niobium diboride [P6/mmm], vanadium diffusing by the vacancy mechanism, on Nb's site, paired with a vacancy of Nb by optB86b-vdW on r2SCAN geometries (remark: the same calculation in r2SCAN missed its lab check) → activation energy of diffusion at a fixed vacancy concentration 5.53 eV
AlSc [Pm-3m], osmium diffusing by the vacancy mechanism, starting from Os on Sc's site and a vacancy of Sc, whose lowest pair has Os moved to Al's site by r2SCAN meta-GGA (remark: this method missed its lab check) → activation energy of diffusion at a fixed vacancy concentration 1.17 eV
nickel disilicide [Fm-3m], molybdenum diffusing by the vacancy mechanism, on Ni's site, paired with a vacancy of Ni by r2SCAN meta-GGA (remark: this method missed its lab check; an upper bound) → activation energy of diffusion at a fixed vacancy concentration 3.32 eV
zirconium diboride [P6/mmm], rhodium diffusing by the vacancy mechanism, on Zr's site, paired with a vacancy of Zr by optB86b-vdW on r2SCAN geometries (remark: the same calculation in r2SCAN missed its lab check; may not be converged with the cell's size) → activation energy of diffusion at a fixed vacancy concentration 4.19 eV
molybdenum disilicide [I4/mmm], iridium diffusing by the vacancy mechanism, on Mo's site, paired with a vacancy of Mo by RPBE on r2SCAN geometries (remark: the same calculation in r2SCAN missed its lab check; may not be converged with the cell's size; an upper bound) → activation energy of diffusion at a fixed vacancy concentration 5.41 eV
nickel monoaluminide [Pm-3m], antimony diffusing by the vacancy mechanism, on Al's site, paired with a vacancy of Al by r2SCAN meta-GGA (remark: this method missed its lab check; an upper bound) → activation energy of diffusion at a fixed vacancy concentration 1.68 eV
Al3Ru2 [I4/mmm], tungsten diffusing by the vacancy mechanism, on Al's site, paired with a vacancy of Al by r2SCAN meta-GGA (remark: this method missed its lab check) → activation energy of diffusion at a fixed vacancy concentration 1.49 eV
purple plague [Fm-3m], hafnium diffusing by the vacancy mechanism, on Al's site, paired with a vacancy of Al by r2SCAN meta-GGA (remark: this method missed its lab check) → activation energy of diffusion at a fixed vacancy concentration 0.98 eV
Pd2Si [P-62m], Sn migration by the vacancy mechanism, on Pd's site, paired with a vacancy of Pd by RPBE on r2SCAN geometries (remark: the same calculation in r2SCAN missed its lab check; an upper bound) → activation energy of diffusion at a fixed vacancy concentration 0.89 eV
iridium oxide [P4_2/mnm], rhodium diffusing by the vacancy mechanism, on Ir's site, paired with a vacancy of Ir by optB86b-vdW on r2SCAN geometries (remark: the same calculation in r2SCAN missed its lab check) → activation energy of diffusion at a fixed vacancy concentration 4.36 eV
AlTi2C [P6_3/mmc], vanadium diffusing by the vacancy mechanism, starting from V on Al's site and a vacancy of Al, whose lowest pair has V moved to Ti's site by PBEsol on r2SCAN geometries (remark: the same calculation in r2SCAN missed its lab check; an upper bound) → activation energy of diffusion at a fixed vacancy concentration 0.87 eV
TaSi2 [P6222], Rh migration by the vacancy mechanism, on Ta's site, paired with a vacancy of Ta by PBEsol on r2SCAN geometries (remark: the same calculation in r2SCAN missed its lab check; an upper bound; a lower path may be missing) → activation energy of diffusion at a fixed vacancy concentration 5.27 eV
nickel monosilicide [Pnma], hafnium diffusing by the vacancy mechanism, on Ni's site, paired with a vacancy of Ni, axes b < a < c by r2SCAN meta-GGA (remark: this method missed its lab check; an upper bound) → activation energy of diffusion at a fixed vacancy concentration 1.37 eV
ruthenium monosilicide [Pm-3m], tantalum diffusing by the vacancy mechanism, on Ru's site, paired with a vacancy of Ru by r2SCAN meta-GGA (remark: this method missed its lab check; an upper bound) → activation energy of diffusion at a fixed vacancy concentration 3.42 eV
niobium disilicide [P6_222], ruthenium diffusing by the vacancy mechanism, on Nb's site, paired with a vacancy of Nb by optB86b-vdW on r2SCAN geometries (remark: the same calculation in r2SCAN missed its lab check; an upper bound) → activation energy of diffusion at a fixed vacancy concentration 4.63 eV
molybdenum phosphide [P-6m2], manganese diffusing by the vacancy mechanism, on Mo's site, paired with a vacancy of Mo by r2SCAN meta-GGA (remark: this method missed its lab check) → activation energy of diffusion at a fixed vacancy concentration 3.73 eV